Compound, Space group, System, Method, Remark, Result
amorphous In-Ga oxide (In:Ga = 1:1), -, "O atom (bonded to 2 In and 2 Ga; 3.80 Å from the defect) at interstitial H (charge +1; as a hydroxyl; nearest metals Ga at 2.5 Å, In at 2.7 Å, In at 2.7 Å, Ga at 2.8 Å and In at 3.1 Å)", HSE06 on r²SCAN geometries, such values missed their lab check; a learned potential made the glass, C_Q(¹⁷O) -2.89 MHz
monoclinic HfO₂, P2₁/c, "Nᵢ-Ti_Hf, overall spin moment 0 μB when the defect charge is -1, 1 μB when it is -2, metastable arrangement when it is -2", r²SCAN, one charge is never the lowest (negative U); one vibration describes it poorly; such values missed their lab check, "S_HR in charge state -1, from the geometry of charge state -2 33; effective phonon energy at charge -1, -1/-2 configuration coordinate 23 meV; S_HR in charge state -2, from the geometry of charge state -1 26; effective phonon energy at charge -2, -1/-2 configuration coordinate 27 meV"